We ran r²SCAN+D3(BJ)+SOC on Sc₂Ag₂C (No. 166) (remark: doubtful: it includes the strain energy of another functional's geometry) and found that its formation energy from the elements is -0.39 eV per atom.

When RuCu₂Ag (No. 156) is calculated with MS2, the density of states within about 0.2 eV of the Fermi energy is 0.747 states/eV per atom and the Fermi-surface average of vF is 4.372 10⁵ m/s.

When ScMoC2 (P63/mmc) is calculated with PBEsol (remark: without LO-TO splitting), the top zone-centre optical mode is 650 cm⁻¹.

When In5As4Sb (I-4m2) is calculated with PET-OMAD-S+D3(BJ) (machine-learned potential), the mean atomic volume is 28.5 Å³/atom.